Calculated properties

HSE gives the sodium calcium yttrium chloride NaCaYCl6 in P-31c a theoretical smallest valence-to-conduction band separation at the same k-point of 6.41 eV and a theoretical E_gap with SO coupling of 6.28 eV.

r²SCAN predicts that intermetallic CrAu14Al in Amm2 has a magnitude of the Al quadrupole coupling constant of 6.36 MHz and a highest NQR transition frequency for Al of 1.81 MHz.

r²SCAN gives intermetallic Y3ScAl8 in R3m a mean Bader charge on yttrium atoms of 1.38 e, a mean Bader charge on scandium atoms of 1.35 e and a mean Bader charge on aluminum atoms of -0.69 e.

HSE gives the calcium rhodium iridium germanide Ca2RhIr3Ge4 in P-4m2 a theoretical bandgap energy of 0.00 eV.